Simulation summary

formula  space group  system  method  result
monoclinic MoN₃Na₃  C2/m  -  SCAN  formation energy -0.48 eV per atom
orthorhombic magnesium scandium sulfide (MgSc₂S₄)  Cmcm  -  r2SCAN  bulk modulus 78 GPa
trigonal Cr₂MnTe₆V (10-10)  P-31m  -  r2SCAN  work function 4.93 eV
Sc4Mn  C2/m  -  r2SCAN  formation energy 0.02 eV per atom
BaSrAlTaO6  F-43m  -  HSE06  formation energy -3.13 eV per atom
monoclinic BaCr₂O₅Pb  P2₁  -  r2SCAN+U  formation energy -2.23 eV per atom
Mn7Cu2Ga3  Immm  -  r2SCAN  largest atomic moment 3.81 μB; magnetisation 1.30 T; size of the spin polarisation at Fermi level 25 %; lead of parallel spins over the best other order -62 meV per magnetic atom
orthorhombic CaN₁₂NaNi₂Ti₈  Pmma  -  r2SCAN  shear modulus 84 GPa; Young's modulus 223 GPa
trigonal MoSe₆V₂  P-3m1  -  r2SCAN+rVV10  density 6.03 g/cm³; energy above competing phases 4 meV/atom; cohesive energy 4.38 eV/atom
monoclinic LaN₅Sr₃W  P2₁/c  -  r2SCAN  net magnetic moment 0.00 μB per atom
ZrV2O5  Cc  -  r2SCAN+U  largest atomic moment 1.50 μB; magnetisation 0.00 T; lead of parallel spins over the best other order -1 meV per magnetic atom
Co3Ni  P63/mmc  (0001) surface  r2SCAN  surface energy 2.35 J/m²